Computed values

crystal	method	remark	atomic adsorption energy with respect to the isolated atom (negative means binding) [eV]
a single F adatom on W(211)	RPBE	not checked against measurements	-5.465